Computed values

We ran LDA on a cadmium dopant on an indium site (CdIn) (site 1 of 5) in In5GaPSb5 (Cm) (1 in 15) (remark: doubtful: it includes the strain energy of another functional's geometry) and found that its substitution energy is 0.42 eV.